Simulation summary

* ordered Ge2.5Si0.5N4 [R-3m], +2.25% (11-20) biaxial strain, out-of-plane dimension fixed: PET-MAD-S 1.6+D3(BJ) (machine-learned potential) strain energy Es 18.18 meV atom⁻¹, mean in-plane stress σ∥ (positive = tensile) 12.90 GPa
* Hf3Nb2C5 (hafnium niobium carbide) [R-3m], +1.6% biaxial strain parallel to (0001): LDA volume per atom 11.8 A^3/atom